First-principles data

At the PBEsol ΔSCF on r²SCAN+rVV10 geometries level, an O atom (in C8H10ORu; bonded to C, and to Ru of the surface) of reacted RuCpEt(CO)2 (split into C8H10ORu (on Ru) and CO (on Ru)) on uncovered (0001) face of ruthenium (adsorbed at a surface density of 0.99 × 10¹⁴ per cm²) (remark: not checked against measurements; other products may be lower) shows a core-level O 1s binding-energy shift (relative to O bonded to C in gaseous RuCpEt(CO)2, after adding the adsorbate-free surface's work function) of -2.17 eV.
According to LAK ΔSCF on r²SCAN geometries, a hydroxyl's O at interstitial H (charge +1) in a-Ga-Zn-O (cation ratio Ga:Zn = 1:1) (remark: a learned potential made the glass; without the cell's charged background, about 0.2 eV higher per unit of positive charge; some sites include a lasting rearrangement of the glass) has a ΔE_B(O 1s) relative to the O average in the defect-free film (mean of 7 sites) of 1.63 eV, an E_b(O 1s, lowest of 7 sites) − E_b(O 1s, defect-free film mean) of 1.15 eV and a shift in O 1s core-electron binding energy (ΔCEBE) from the O average of the film without defects, maximum of 7 sites of 2.11 eV.